DFT results

MgGa2SiN4 [#31] | HSE06 | calculated direct band gap 4.58 eV | calculated electronic band gap Eg with SOC included 4.50 eV
Mg2Zr3TiC2 [R3m] | r²SCAN | G-modulus 50 GPa | elastic modulus 127 GPa
PrSeF [#129] | r²SCAN+rVV10 | ΔHf -3.27 eV/atom
(01-1) BaSrCeBiO6 surface [#2] | r²SCAN+rVV10 (remark: perhaps lowered by a distortion) | surface energy per unit area 0.75 J m⁻²
cadmium indium tin arsenide CdIn2SnAs4 [#121] | r²SCAN+rVV10 | crystallographic density Dx 5.63 g cm⁻³ | ΔE vs. competing phases 1 meV per atom | cohesive energy (E_coh) 3.06 eV/atom
VPt8 [I4/mmm] | r²SCAN+rVV10 (remark: the magnetic order is undecided) | largest atomic magnetic moment 0.38 μB | saturation magnetisation μ_0M_s 0.01 T | magnitude of the spin polarisation of the Fermi-level density of states 8 % | energy by which FM order is favored over the best competing order 1 meV per magnetic atom
Y2Au2Zn15 intermetallic [#166], (0001)-oriented surface | RPBE | DFT-RPBE adsorption energy E_ads of C 2.41 eV | DFT-RPBE adsorption energy E_ads of O -1.03 eV | ΔE_C* − ΔE_O* (RPBE) 3.44 eV
La4S3I [#194] | r²SCAN | area fraction of {0001} facets in the Wulff shape 41 %
PrInO3 [Pnma] | HSE06 (remark: 4f levels left out) | calculated band gap 4.21 eV
Sr2Ag3In intermetallic [#8] | GGA-PBEsol | average volume per atom 25.5 Å^3/atom
Pb2As2Te5 [P-3m1] | HSE06 | calculated direct band gap 0.74 eV | calculated electronic band gap Eg with SOC included 0.26 eV
titanium vanadium oxide Ti2VO5 [#63] | r²SCAN+U | bulk modulus 189 GPa